At the PBE0-D3(BJ) level, gaseous TaF (remark: spin-orbit coupling is treated only roughly) shows a central-atom-to-ligand Ta-F distance of 1.802 Å, an IAO charge on the central Ta of 0.39 e and an atoms-in-molecules (AIM) charge of the central Ta atom of 0.66 e.